{"compound": "reaction [Cu(H₂O)₄]⁺ + C₅H₇O₂⁻ ⇌ [Cu(C₅H₇O₂)(H₂O)] + 3 H₂O in aqueous solution", "system": "ligand, in any protonation state: acetylacetonate", "method": "DLPNO-CCSD(T)/CBS//B3LYP-D4 plus ωB97M-V/SMD solvation with no outer waters", "remark": "the same calculation in ωB97M-V/SMD missed its lab check; the method's mean absolute error on like measurements is 9.5 log units", "log K for binding at 25 °C": 13.3}
{"compound": "amorphous mixed oxide of indium, gallium and zinc in the atomic proportions 2:1:2", "system": "Zn atom (bonded to 5 O; 3.38 Å from the defect) at interstitial H (charge +1; as a hydroxyl; nearest metals Ga at 2.3 Å, Zn at 2.4 Å, Ga at 2.5 Å, Ga at 2.9 Å and In at 3.3 Å)", "method": "DFT-r2SCAN", "remark": "such values missed their lab check; a learned potential made the glass; includes a lasting rearrangement of the glass", "nuclear quadrupole coupling constant C_Q of ⁶⁷Zn [MHz]": -19.0, "η_Q": 0.82}
{"compound": "interstitial O in a-InGaZnO₄ cooled at a rate of 270 K ps⁻¹", "system": "at a site where it rests at charge 0 as a peroxide ion, with O bonded to In at 2.18 Å, In at 2.21 Å, and O bonded to In at 2.11 Å", "method": "DFT-r2SCAN", "remark": "a learned potential made the glass; not checked against measurements, and a related check on crystals missed; a single hole may be bound too weakly; one site in one model", "(0/−) defect level below the bottom of the conduction band [eV]": 0.45, "(−/2−) defect level below the bottom of the conduction band [eV]": 1.08, "(0/−) defect level above the top of the valence band [eV]": 1.07, "(−/2−) defect level above the top of the valence band [eV]": 0.44}
{"compound": "gaseous MoCl3(PMe3)⁻", "system": "quintet, anion of: trichloro(trimethylphosphine)molybdenum", "method": "ωB97M-V//ωB97X-D3(BJ)", "electronic energy difference (singlet minus quintet) [eV]": 0.54, "triplet energy relative to the quintet (without ZPE) [eV]": 0.60}
{"compound": "an isolated pair of neutral Be and Ag atoms", "system": "lowest electronic state found, relative to the separate atoms", "method": "scalar-relativistic LDA", "remark": "not checked against measurements", "pair potential V(r) at r = 0.4 Å [eV]": 754.6, "pair potential V(r) at r = 0.45 Å [eV]": 546.3, "pair potential V(r) at r = 0.5 Å [eV]": 406.4, "pair potential V(r) at r = 0.6 Å [eV]": 238.4, "pair potential V(r) at r = 0.7 Å [eV]": 144.4, "pair potential V(r) at r = 0.8 Å [eV]": 86.92}
{"compound": "wurtzite Al₀.₇₅Sc₀.₂₅N carrying Be on the cation sublattice at 2.08% site occupancy and O on the anion sublattice at 2.08% site occupancy", "system": "stress-free, one quasi-random Al35Sc12BeN47O cell", "method": "DFT (LDA)", "remark": "the same calculation in HSE06 missed its lab check", "calculated band gap E_g (counting any defect levels) [eV]": 3.38}
{"compound": "F-terminated amorphous HfO₂ (6.7 F nm⁻²)", "system": "reaction SiMe3(NMe2) → SiMe3* + NMe2* (SiMe3(NMe2) = (dimethylamino)trimethylsilane), 1.19 nm² cell, gas at 10 Pa", "method": "transition-state theory on optB88-vdW//r²SCAN+rVV10", "remark": "r2SCAN+rVV10 missed its lab check on sticking probabilities; a lower path may exist; one patch of a glass that a learned potential made; the slab has a lower form; with estimated vibrations", "k_B T² d ln k/dT for the reaction from the adsorbed state at 250 °C [eV]": 1.50, "log k (base 10, k in s⁻¹) for the surface reaction from the adsorbed state at 250 °C": -2.0, "common logarithm of the rate coefficient for the reverse process (per second) at 250 °C": 1.4, "log₁₀ of the forward reaction rate per surface site (s⁻¹) at 250 °C, back reaction ignored": -3.3}
{"compound": "α-quartz SiO2", "space_group": "P3221", "system": "interstitial B, charge +3, atom: B with 4 O at 1.50 to 1.51 Å, part of the defect", "method": "DFT-r2SCAN", "ground-state Bader charge of B [e]": 2.38}